| formula | case | functional | remark | energy change on moving the solute from a substitutional site in bulk CoSi to the segregation site [eV] |
|---|---|---|---|---|
| B on the Si site at the coincidence interface between B20 CoSi(001) and N-terminated TiN(111) | substitution at the most open Si site, coverage one solute per 1.15 nm², 6 and 15 surface cells matched, relative rotation 0°, TiN strained 1.5% and -2.4% | r2SCAN | not checked against measurements; an idealized interface, with no sites tried inside the TiN; r2SCAN probably overstates its magnetism; may not be fully relaxed; the host has moments that may be an artifact; the interface was relaxed in a higher electronic state | -0.41 |
| Si on the Co site at the coincidence interface between B20 CoSi(001) and O-terminated α-quartz SiO$_2$(0001) | antisite defect on an Co site 1.3 Å off the interface plane, 1 antisite per 1.54 nm², 8:7 surface-cell ratio, 0° in-plane rotation, SiO$_2$ under 2.9% and 1.8% strain | r2SCAN | not checked against measurements; an idealized interface, with no sites tried inside the SiO2; the partner has distorted; r2SCAN probably overstates its magnetism; the host has moments that may be an artifact; the interface was relaxed in a higher electronic state | -2.42 |